First-principles data

When Ac3VN5 in No. 140 is calculated with r²SCAN, the volume is 16 A^3/atom.
When YGeF7 in No. 4 is calculated with r²SCAN, the volume is 13 A^3/atom.
When VPd2Pt in No. 139 is calculated with r²SCAN, the volume is 15 A^3/atom.
When Hf2Ni2GaSb in No. 122 is calculated with r²SCAN, the volume is 18 A^3/atom.